{"compound": "monoclinic (P21/c) Hf0.5Zr0.5O2 with Cr on 12.5% of the cation sites and compensating vacancies on 3.12% of the O sites", "system": "stress-free, one quasi-random Hf14Zr14Cr4O62 cell", "method": "PBEsol", "remark": "not checked against measurements", "E − E_Pca2_1 [meV per formula unit]": -58.6}
{"compound": "tetragonal P42/nmc Hf0.5Zr0.5O2 with Ba and Nb substituting 6.25% and 12.5% of the cations, respectively", "system": "stress-free, one quasi-random Hf13Zr13Nb4Ba2O64 cell", "method": "PBEsol", "remark": "the same calculation in r2SCAN+rVV10 missed its lab check; the tetragonal cell is distorted, and is tetragonal only on average", "E − E_Pca2_1 [meV per formula unit]": 1.1}
{"compound": "monoclinic P21/c phase of Hf0.5Zr0.5O2 with 3.12 cat.% Si and an uncompensated O-vacancy site fraction of 3.12%", "system": "stress-free, one quasi-random Zr16Hf15SiO62 cell", "method": "LDA", "remark": "not checked against measurements", "E − E_Pca2_1 [meV per formula unit]": -23.3}
{"compound": "HfO2 + 6.25 at.% Tb (cation basis), orthorhombic Pbca, antipolar, with 1.56% of O sites empty to balance the dopant charge", "system": "stress-free, one quasi-random Hf30Tb2O63 cell", "method": "PBEsol", "remark": "not checked against measurements", "E − E_Pca2_1 [meV per formula unit]": -11.2}
{"compound": "tetragonal P42/nmc ZrO2 with Zn and Mo substituting 3.12% and 3.12% of the cations, respectively", "system": "stress-free, one quasi-random Zr30ZnMoO64 cell", "method": "r2SCAN+rVV10", "remark": "this method missed its lab check", "E − E_Pca2_1 [meV per formula unit]": 6.1}
{"compound": "antipolar o-Hf0.5Zr0.5O2 (Pbca) doped with 3.12 cat.% Y and with H on 1.56% of the anion sites", "system": "stress-free, one quasi-random Zr16Hf15YO63H cell", "method": "r2SCAN+rVV10", "remark": "not checked against measurements", "E − E_Pca2_1 [meV per formula unit]": -13.7}
{"compound": "tetragonal P42/nmc HfO2 with Sc and P substituting 9.38% and 9.38% of the cations, respectively", "system": "stress-free, one quasi-random Hf26Sc3P3O64 cell", "method": "r2SCAN", "remark": "the same calculation in r2SCAN+rVV10 missed its lab check; the tetragonal cell is distorted, and is tetragonal only on average", "E − E_Pca2_1 [meV per formula unit]": -123.1}
{"compound": "O-deficient, Ho-doped monoclinic Hf0.5Zr0.5O2 (P21/c), 6.25% of cation sites holding Ho and 1.56% of O sites empty for charge neutrality", "system": "stress-free, one quasi-random Hf15Zr15Ho2O63 cell", "method": "HSE06 on r2SCAN+rVV10 geometries", "remark": "not checked against measurements", "E − E_Pca2_1 [meV per formula unit]": -58.6}